Computed values

Q: What does r2SCAN-L give for Ta₂GaSe₂ (space group R3̄m, No. 166)?
A: The computed E_gap is 0.00 eV.